{"formula": "LaAgO₃", "sg": "R3̄c", "xc": "r2SCAN+rVV10", "remark": "the magnetic order is undecided", "magnetization M [μB/atom]": 0.00}
{"formula": "V₆₄CuAl₃₁C₃₂", "sg": "P6̄m2", "xc": "r2SCAN", "enthalpy of formation [eV/atom]": -0.58}
{"formula": "Gd₇MnSc₈O₁₆", "sg": "R3̄m", "xc": "r2SCAN", "remark": "the magnetic order is undecided", "maximum local magnetic moment [Bohr magnetons]": 6.88, "magnetization [T]": 0.26, "Fermi-level spin polarization magnitude [%]": 18, "ferromagnetic stabilization energy relative to the lowest competing magnetic order [meV per magnetic atom]": -8}
{"formula": "MnFe₄Ge", "sg": "Cmmm", "xc": "r2SCAN", "volume per atom [Å^3/atom]": 12.3}
{"formula": "Ba₃GaN₃", "sg": "P6₃/m", "case": "(101̄1) slab", "xc": "r2SCAN", "surface energy σ [J/m^2]": 0.49}
{"formula": "Tb₅NiPb₃", "sg": "P6₃/mcm", "case": "(101̄2) slab, ISPIN = 1", "xc": "r2SCAN", "surface energy σ [J/m^2]": 1.05}
{"formula": "Al₁₆Ti₇TaO₄₀", "sg": "Fmm2", "xc": "HSE06", "computed bandgap [eV]": 0.00}
{"formula": "hafnium phosphide", "sg": "P6̄m2", "xc": "r2SCAN+rVV10", "volume per atom [Å^3/atom]": 18.2}
{"formula": "PbFCl-type barium fluorobromide", "xc": "r2SCAN+rVV10", "ρ_calc [g/cm3]": 5.25, "E_hull (compound itself excluded from the hull) [meV atom⁻¹]": -70, "energy of cohesion [eV/atom]": 5.01, "experiment": "density 4.96 g/cm³ (tetragonal)"}
{"formula": "Pd₂Zn", "sg": "I4/mmm", "xc": "r2SCAN", "bulk elastic modulus [GPa]": 167}
{"formula": "BaPtSn", "sg": "Pnma", "xc": "r2SCAN", "magnetization M [μB/atom]": 0.00}
{"formula": "LuMn₆Al₆", "sg": "Imm2", "xc": "r2SCAN", "RMS Fermi velocity vF,rms [10⁵ m/s]": 2.03}